DFT results

## Pb6TiO8 in P2_1/c
SCAN results
calculated smallest direct gap: 1.86 eV